First-principles data

Task: estimate the r2SCAN result for an unsupported nanowire of diameter 0.74 nm with its axis along [2-1-10], made of Cu2Al3 in P-3m1 (12 atoms per unit cell, composition Al7Cu5) (remark: not checked against measurements; partly reconstructed from the ideal cut).
Answer: per-atom excess energy E_exc vs. bulk (0 K, extra atoms vs. Cu metal) 0.760 eV atom⁻¹ and excess energy per unit nominal surface area at 0 K with metallic copper as the reference for surplus atoms 1.54 J/m2